First-principles data

When the (100) surface of MnSiO<sub>3</sub> clinopyroxene (terminated by half a layer of Mn over 2 O, O and Si and, on the other side, terminated by half a layer of Mn over 2 O) is calculated with r2SCAN+U, the average surface energy of the two slab faces is 1.18 J/m², the lowest empty surface level below the bottom of the conduction band is 1.35 eV and the mean tensile surface stress averaged over in-plane directions is -1.9 N/m.